Computed values

With r2SCAN meta-GGA, we obtain for neutral Va_S (site 2 of 3) in WSn3S4Se4 in Cm, #8 (24-atom cell) a maximum host-atom displacement of 0.718 angstrom. With r2SCAN meta-GGA, we obtain for neutral Cl_i in TlHgInCl6 in P312, #149 (27-atom cell) a maximum host-atom displacement of 0.626 angstrom. With r2SCAN meta-GGA, we obtain for neutral Si_i in Sr2MgPd4Si3 in P-4m2, #115 (40-atom cell) a maximum host-atom displacement of 1.918 angstrom. Calculations on neutral Pb_i in Cs2PbSn2Te4 in C2/m, #12 (27-atom cell) with HSE06 hybrid DFT yield a maximum host-atom displacement of 1.389 angstrom. With r2SCAN meta-GGA, we obtain for a neutral H interstitial in CsVS2O8 in P-3 (36-atom cell) a maximum host-atom displacement of 0.263 angstrom. With HSE06 hybrid DFT, we obtain for a neutral Br vacancy in RbO4Br in Pnma (48-atom cell) a maximum host-atom displacement of 2.164 angstrom. Calculations on a neutral O interstitial in Nb8AsP7 in P1 (32-atom cell) with r2SCAN meta-GGA yield a maximum host-atom displacement of 0.132 angstrom. Calculations on a neutral Cu interstitial in FrLiPo in P4/nmm (24-atom cell) with r2SCAN meta-GGA yield a maximum host-atom displacement of 0.232 angstrom. Calculations on a neutral Se interstitial in Zr6CoSe2 in P31m (27-atom cell) with DFT (PBEsol) (remark: doubtful: a reported test of magnetic order or of stability may not show what is said of it) yield a maximum host-atom displacement of 2.278 angstrom. Calculations on neutral Te_i in Zr3TaSe7Te in Cm, #8 (36-atom cell) with r2SCAN+D3(BJ) yield a maximum host-atom displacement of 2.498 angstrom. Calculations on neutral Cs_i in cesium hexachloroselenate(IV) in Fm-3m, #225 (36-atom cell) with r2SCAN meta-GGA yield a maximum host-atom displacement of 2.042 angstrom. Calculations on a neutral S interstitial in Pb4SSe3 in Pmm2 (32-atom cell) with r2SCAN+rVV10 yield a maximum host-atom displacement of 1.031 angstrom.